HSE06 ΔSCF on r²SCAN+rVV10 geometries run on hydroxyl-covered monoclinic HfO2(-111) with OH densities of 2.3 nm⁻² (terminal) and 2.3 nm⁻² (bridging), Hf atom (in Br3Hf; bonded to 3 Br, and to 3 O of the surface) of reacted HfBr4 (split into Br3Hf (on Hf and O) and Br (on Hf)), at a coverage of 0.76/nm² (remark: its lab check passed, but had no case like this; other products may be lower; less sure for a transition metal in a compound) finished: Hf 4f7/2 chemical shift referenced to the substrate's own Hf 4f7/2 line = 0.91 eV